First-principles data

| Crystal | Symmetry | System | Theory | Remark | Result |
|---|---|---|---|---|---|
| epsilon-FeSi-type nickel monosilicide | - | Bi dopant on a Si site, 1 of 16 replaced | HSE12 | - | density of states within about 0.4 eV of the Fermi level 0.198 states/eV per atom |
| AgCu$_{5}$Ni | I4mm, tetragonal | neutral Ag vacancy defect, supercell of 35 atoms | DFT (r2SCAN) | - | density of states within about 0.4 eV of the Fermi level 0.541 states/eV per atom |
| CoHfMoTi | F-43m, cubic | neutral antisite Hf on the Co sublattice, supercell of 32 atoms | DFT-PBEsol | - | density of states within about 0.4 eV of the Fermi level 0.738 states/eV per atom |
| As$_{3}$W$_{2}$ | C2/m, monoclinic | Ir dopant on a W site (8-fold site), 1 of 12 replaced | r2SCAN+SOC | - | density of states within about 0.4 eV of the Fermi level 0.352 states/eV per atom |
| CaFeIrP$_{2}$ | I-4m2, tetragonal | neutral antisite P on the Fe sublattice, supercell of 25 atoms | hybrid DFT (HSE06) | - | density of states within about 0.4 eV of the Fermi level 0.215 states/eV per atom |
| IrCo | R3m | - | DFT (r2SCAN) | not the ground state | density of states within about 0.4 eV of the Fermi level 1.049 states/eV per atom; spin polarisation near the Fermi level -37.61 %; largest spin moment on one atom 2.109 μB |
| CmPt$_{2}$ | Fd-3m, cubic | neutral Pt dopant on a Cm site, supercell of 24 atoms | WC | - | density of states within about 0.4 eV of the Fermi level 0.588 states/eV per atom; spin polarisation near the Fermi level -1.46 %; net spin moment of the cell 48.3 μB; largest spin moment on one atom 6.665 μB |
| AsIn$_{7}$N$_{3}$P$_{3}$ | Cm, monoclinic | - | hybrid DFT (HSE06) | - | density of states within about 0.4 eV of the Fermi level 0.028 states/eV per atom |
| AlCoMoTi | F-43m, cubic | Nb dopant on a Ti site, 25% Nb doping | DFT-PBEsol | - | density of states within about 0.4 eV of the Fermi level 1.218 states/eV per atom; spin polarisation near the Fermi level -2.69 %; largest spin moment on one atom 1.360 μB |
| Fe$_{2}$Ni$_{7}$ | P-62m, hexagonal | - | DFT (r2SCAN) | - | density of states within about 0.4 eV of the Fermi level 0.862 states/eV per atom; spin polarisation near the Fermi level -65.47 %; largest spin moment on one atom 3.012 μB |
| AsPd$_{2}$Ru$_{2}$Sb | P-4m2, tetragonal | - | optB86b-vdW | - | density of states within about 0.4 eV of the Fermi level 0.584 states/eV per atom; energy of mixing from RuPdSb and RuPdAs in the F-43m structure 8.041 meV/atom |
| Al$_{4}$Ru$_{5}$W | P4/mmm, tetragonal | neutral antisite Ru on the W sublattice, supercell of 40 atoms | MS-PBEl | - | density of states within about 0.4 eV of the Fermi level 0.669 states/eV per atom |